Calculated properties

Calculations on bond cleavage in MoO2NBr* yielding MoO2N* and Br* on the Mo/N-terminated (001) facet of β-phase Mo2N with rev-vdW-DF2 yield a breaking Mo-Br bond distance at the TS of 3.25 angstrom, an absolute value of the transition-state imaginary frequency, frozen slab of 37 cm-1, a net atomic Bader charges summed over the adsorbate in the transition state of -1.96 e and a ZPE correction to the forward barrier of -0.01 eV.
Calculations on the loss of one Br atom from adsorbed MoO2Br2 to the Mo(110) surface, leaving MoO2Br* and Br*, at a NH precoverage of 10.7 per nm² (supercell area of 1.12 nm²) with rev-vdW-DF2 (remark: the barrier may be far too high, as the path may not begin at the reactant's lowest pose; the saddle has no imaginary mode on a rigid slab; the layer rearranges into a higher form than its reference, and a lower one may exist) yield a breaking Mo-Br bond distance at the TS of 3.35 angstrom, a net atomic Bader charges summed over the adsorbate in the transition state of -1.56 e and a ZPE correction to the forward barrier of -0.02 eV.